Calculated properties

Formula & Space group & Method & Result \\
\hline
FeIr5 & Cmmm & DFT-r2SCAN & maximum local magnetic moment 3.19 μ_B; magnetisation μ$_{0M}$ 0.00 T; magnitude of the spin polarisation of the Fermi-level density of states 0.00 %; energy by which FM order is favored over the best competing order -102 meV per magnetic atom \\
Li$_2$CuF$_6$ & P4$_2$/mnm & DFT-r2SCAN & net magnetization 0.00 Bohr magnetons per atom \\